At the DFT-HSE06 level, Hᵢ in rutile (titanium dioxide) (charge 0, spin 1/2, about C1 symmetry, nucleus: H with 1 O at 0.98 Å and 1 Ti at 2.39 Å, part of the defect, 2.5 Å from the atom with the most spin) shows a principal ¹H hyperfine value (smallest in size) of -3.42 MHz, a principal ¹H hyperfine value (middle in size) of -4.29 MHz and a principal ¹H hyperfine value (largest in size) of 7.35 MHz.
At the DFT-HSE06 level, a vacancy of Ga next to interstitial H in InGaZnO4 in P2/m (Ga and Zn ordered in rows, charge -1, spin 1/2, about C1 symmetry, nucleus: H with 1 O at 0.98 Å, part of the defect, 2.71 Å from the atom with the most spin) (remark: this charge is never the stable one) shows a principal ¹H hyperfine value (smallest in size) of -2.42 MHz, a principal ¹H hyperfine value (middle in size) of -3.32 MHz and a principal ¹H hyperfine value (largest in size) of 6.04 MHz.
According to DFT-HSE06, a N_O-Hᵢ pair in baddeleyite-type hafnium oxide (charge +1, spin 1/2, on the O site with 3 Hf at a mean 2.08 Å, about C1 symmetry, nucleus: H with 1 N at 1.03 Å and 1 Hf at 2.47 Å, part of the defect, 1.03 Å from the atom with the most spin) (remark: this charge is never the stable one) has a principal ¹H hyperfine value (smallest in size) of 3.97 MHz, a principal ¹H hyperfine value (middle in size) of -51.7 MHz and a principal ¹H hyperfine value (largest in size) of -90.5 MHz.
According to DFT-HSE06, a Mg_Al-Hᵢ pair in alpha-alumina in No. 167 (charge +2, spin 1, about C1 symmetry, nucleus: H with 1 O at 0.99 Å, part of the defect, 2.9 Å from the atom with the most spin) has a principal ¹H hyperfine value (smallest in size) of -1.50 MHz, a principal ¹H hyperfine value (middle in size) of -3.63 MHz and a principal ¹H hyperfine value (largest in size) of 4.31 MHz.
At the DFT-HSE06 level, a B_Si-Hᵢ pair in 4H-silicon carbide in No. 186 (4H polytype, charge -1, spin 1/2, on the hexagonal site of Si, about C3v symmetry, nucleus: H with 1 C at 1.09 Å, part of the defect, 1.71 Å from the atom with the most spin) shows a principal ¹H hyperfine value (smallest in size) of 7.72 MHz, a principal ¹H hyperfine value (middle in size) of -24.4 MHz and a principal ¹H hyperfine value (largest in size) of -24.4 MHz.
At the DFT-HSE06 level, a V_B-Hᵢ pair in h-boron nitride (at the measured lattice, charge 0, spin 1, about C2v symmetry, nucleus: H with 1 N at 1.02 Å, part of the defect, 1.96 Å from the atom with the most spin) shows a principal ¹H hyperfine value (smallest in size) of -8.21 MHz, a principal ¹H hyperfine value (middle in size) of 11.7 MHz and a principal ¹H hyperfine value (largest in size) of -27.9 MHz.
According to DFT-HSE06, a Hᵢ-Hᵢ pair in ordered Hf₀.₅Zr₀.₅O₂ in No. 7 (polar orthorhombic phase, Hf and Zr in alternate (001) planes, charge -1, spin 1/2, about C1 symmetry, nucleus: H with 1 H at 0.82 Å, 1 Hf at 2.18 Å and 2 Zr at 2.22 to 2.48 Å, part of the defect, 2.63 Å from the atom with the most spin) (remark: this charge is never the stable one) has a principal ¹H hyperfine value (smallest in size) of 70.9 MHz, a principal ¹H hyperfine value (middle in size) of 77.6 MHz and a principal ¹H hyperfine value (largest in size) of 104 MHz.
At the DFT-HSE06 level, B on Si's site next to interstitial H in α-quartz SiO2 in P3221 (charge +1, spin 1/2, about C1 symmetry, nucleus: H with 1 O at 0.98 Å, part of the defect, 2.92 Å from the atom with the most spin) (remark: HSE06, which gave the structure, may spread the hole too far) shows a principal ¹H hyperfine value (smallest in size) of -1.41 MHz, a principal ¹H hyperfine value (middle in size) of -3.33 MHz and a principal ¹H hyperfine value (largest in size) of 5.02 MHz.
According to DFT-HSE06, Fe on Ga's site next to interstitial H in wurtzite GaN in P63mc (charge 0, spin 2, about Cs symmetry, nucleus: H with 1 N at 1.02 Å and 1 Fe at 1.87 Å, part of the defect, 1.87 Å from the atom with the most spin) has a principal ¹H hyperfine value (smallest in size) of -9.22 MHz, a principal ¹H hyperfine value (middle in size) of -9.28 MHz and a principal ¹H hyperfine value (largest in size) of 19.3 MHz.
According to DFT-HSE06, a V_Ga-Hᵢ pair in zinc-blende gallium arsenide (charge 0, spin 1, about Cs symmetry, nucleus: H with 1 As at 1.51 Å, part of the defect, 2.95 Å from the atom with the most spin) (remark: the ground state is unsure) has a principal ¹H hyperfine value (smallest in size) of 0.05 MHz, a principal ¹H hyperfine value (middle in size) of 0.79 MHz and a principal ¹H hyperfine value (largest in size) of 2.53 MHz.
According to DFT-HSE06, a Zn_Si-Hᵢ pair in diamond cubic silicon in No. 227 (charge 0, spin 1/2, about C1 symmetry, nucleus: H with 1 Si at 1.48 Å and 1 Zn at 1.75 Å, part of the defect, 3.23 Å from the atom with the most spin) (remark: probably depends on the cell's size) has a principal ¹H hyperfine value (smallest in size) of -0.59 MHz, a principal ¹H hyperfine value (middle in size) of 1.02 MHz and a principal ¹H hyperfine value (largest in size) of -3.21 MHz.
According to DFT-HSE06, interstitial H next to interstitial H in beta-Si3N4 in P63/m (charge -1, spin 1/2, about Cs symmetry, nucleus: H with 1 H at 0.74 Å, part of the defect, 2.84 Å from the atom with the most spin, mean of 2 alike) (remark: this charge is never the stable one) has a principal ¹H hyperfine value (smallest in size) of -2.15 MHz, a principal ¹H hyperfine value (middle in size) of -2.63 MHz and a principal ¹H hyperfine value (largest in size) of 3.85 MHz.
At the DFT-HSE06 level, a B_Si-Hᵢ pair in sinoite (disilicon dinitride oxide) (charge +1, spin 1/2, about C1 symmetry, nucleus: H with 1 N at 1.03 Å, part of the defect, 3.07 Å from the atom with the most spin) shows a principal ¹H hyperfine value (smallest in size) of -1.46 MHz, a principal ¹H hyperfine value (middle in size) of -1.89 MHz and a principal ¹H hyperfine value (largest in size) of 3.99 MHz.